formula, space group, system, theory, remark, threshold defect concentration (lowering the lattice thermal conductivity at 300 K by 10%) [cm⁻³], threshold defect concentration (lowering the lattice thermal conductivity at 300 K by 50%) [cm⁻³]
cubic aluminum antimonide, -, "cobalt at the aluminum position (Co_{Al}), -1 charge state with 3 unpaired e⁻, excluding scattering by free carriers", PBEsol (partly with r²SCAN force constants) + T-matrix and Boltzmann transport, the same calculation in r2SCAN missed its lab check on dopants that give free carriers; the defect's scattering is probably a little low; leaves out scattering by the defect's spin or reorientation, 4.3e+19, 5.9e+20
silicon-I, -, "tantalum at an interstitial site (Ta_{i}), +2 charge state with 3 unpaired e⁻, excluding scattering by free carriers", r²SCAN + T-matrix and Boltzmann transport, this method missed its lab check on dopants that give free carriers; leaves out scattering by the defect's spin or reorientation, 1.7e+18, 2.9e+19
MgO, Fm-3m, "Sb on Mg's site, charge -1, no free-carrier scattering", PBEsol (partly with r²SCAN force constants) + T-matrix and Boltzmann transport, the same calculation in r2SCAN missed its lab check on dopants that give free carriers; the defect's scattering is probably a little low; may not be converged in the phonon mesh, 4.3e+18, 7.7e+19
rutile tin dioxide, -, "aluminum at the tin position (Al_{Sn}), neutral defect, S = 1/2, directionally averaged", r²SCAN + T-matrix and Boltzmann transport, this method missed its lab check; leaves out scattering by the defect's spin or reorientation; sensitive to a small gap between the defect's levels, 2e+19, 2.7e+20